Within HSE, a substitutional strontium impurity at the molybdenum site in rhombohedral molybdenum(IV) sulfide (chemical potentials referenced to the elemental phases) (remark: a hybrid suits this metal reservoir poorly; not checked against measurements) is found to have a midgap formation energy of 4.27 eV, a stable charge state q at midgap EF of -2 e, a defect formation energy at the valence band maximum (q = 0) of 4.87 eV, a defect formation energy at the valence band maximum (q = -1) of 4.93 eV and a defect formation energy at the valence band maximum (q = -2) of 5.57 eV.
A ruthenium interstitial defect in B1 lead(II) selenide (optimal growth conditions for doping, Ru at 0 eV on a chemical-potential scale where the pure element is 0) was studied in r²SCAN+rVV10 with HSE06 band edges (remark: a lower state may be missing; not checked against measurements), where its midgap formation energy equals 2.87 eV.